{"compound": "α-alumina", "space_group": "R-3c", "system": "complex formed by substitutional La on the Al site and substitutional Y on the Al site, charge +2, spin 1, about C1 symmetry, nucleus: O with 4 Al at 1.86 to 1.99 Å, 2.55 Å from the atom with the most spin", "method": "DFT-HSE06", "site-projected net spin of p character (PAW sphere) [electrons]": 0.030}
{"compound": "β-gallium oxide", "space_group": "C2/m", "system": "complex formed by substitutional Be on the Ga site and substitutional Sn on the Ga site, charge +1, spin 1/2, on the Ga site with 4 O at a mean 1.84 Å and the Ga site with 6 O at a mean 2.00 Å, about Cs symmetry, nucleus: O with 1 Be at 1.59 Å and 2 Ga at 1.83 to 1.94 Å, 2.68 Å from the atom with the most spin, mean of 2 alike", "method": "DFT-HSE06", "site-projected net spin of p character (PAW sphere) [electrons]": 0.021}
{"compound": "monoclinic ZrO2", "space_group": "P21/c", "system": "Pb on Zr's site, charge +1, spin 1/2, about C1 symmetry, nucleus: O with 2 Zr at 2.08 to 2.13 Å, 1 O at 2.31 Å and 1 Pb at 2.49 Å, with the most spin", "method": "DFT-HSE06", "site-projected net spin of p character (PAW sphere) [electrons]": 0.465}
{"compound": "polar orthorhombic hafnium oxide", "space_group": "Pca2_1", "system": "complex formed by substitutional F on the O site and substitutional Mg on the Hf site, charge 0, spin 1/2, on the O site with 3 Hf at a mean 2.10 Å, about C1 symmetry, nucleus: O with 1 Mg at 2.10 Å and 2 Hf at 2.24 to 2.27 Å, with the most spin", "method": "DFT-HSE06", "remark": "this charge is never the stable one; the electron may be partly the host's own", "site-projected net spin of p character (PAW sphere) [electrons]": 0.677}
{"compound": "wurtzite AlN", "space_group": "P63mc", "system": "Zr on Al's site next to a vacancy of N, charge -1, spin 1/2, about Cs symmetry, nucleus: N with 4 Al at 1.88 to 1.92 Å, 4.12 Å from the atom with the most spin, mean of 2 alike", "method": "DFT-HSE06", "site-projected net spin of p character (PAW sphere) [electrons]": 0.006}
{"compound": "hafnium silicate", "space_group": "I4_1/amd", "system": "complex formed by a Si-on-Hf antisite and a Si-on-Hf antisite, charge +3, spin 3/2, about C1 symmetry, nucleus: O with 1 Si at 1.64 Å and 2 Hf at 2.15 to 2.22 Å, 4.43 Å from the atom with the most spin", "method": "DFT-HSE06", "site-projected net spin of p character (PAW sphere) [electrons]": 0.056}
{"compound": "α-quartz SiO2", "space_group": "P3221", "system": "Ge on Si's site next to interstitial Cu, charge 0, spin 1/2, about C1 symmetry, nucleus: O with 1 Si at 1.60 Å and 1 Ge at 1.77 Å, 3.44 Å from the atom with the most spin", "method": "DFT-HSE06", "remark": "this charge is never the stable one", "site-projected net spin of p character (PAW sphere) [electrons]": 0.029}
{"compound": "ordered Hf0.5Zr0.5O2", "space_group": "Pc", "system": "complex formed by substitutional Y on the Hf site and H at an interstitial site, polar orthorhombic phase, Hf and Zr in alternate (001) planes, charge -1, spin 1/2, about C1 symmetry, nucleus: O with 2 Zr at 2.11 to 2.30 Å and 2 Hf at 2.13 to 2.20 Å, 2.3 Å from the atom with the most spin", "method": "DFT-HSE06", "remark": "this charge is never the stable one", "site-projected net spin of p character (PAW sphere) [electrons]": 0.009}
{"compound": "hexagonal La2O3", "space_group": "P-3m1", "system": "Mn on La's site, charge +1, spin 3/2, about Cs symmetry, nucleus: O with 1 Mn at 1.79 Å and 3 La at 2.55 to 2.70 Å, 1.79 Å from the atom with the most spin, mean of 2 alike", "method": "DFT-HSE06", "remark": "this charge is never the stable one", "site-projected net spin of p character (PAW sphere) [electrons]": 0.024}
{"compound": "rutile germanium dioxide", "system": "substitutional Mo on the Ge site, charge +1, spin 1/2, about D2h symmetry, nucleus: O with 2 Ge at 1.91 to 1.92 Å and 1 Mo at 1.92 Å, 1.92 Å from the atom with the most spin, mean of 2 alike", "method": "DFT-HSE06", "site-projected net spin of p character (PAW sphere) [electrons]": -0.013}
{"compound": "hexagonal boron nitride", "system": "complex formed by substitutional Mg on the B site and a missing N atom, at the measured lattice, charge +1, spin 1/2, about Cs symmetry, nucleus: N with 3 B at 1.44 to 1.45 Å, 2.45 Å from the atom with the most spin, mean of 2 alike", "method": "DFT-HSE06", "site-projected net spin of p character (PAW sphere) [electrons]": 0.021}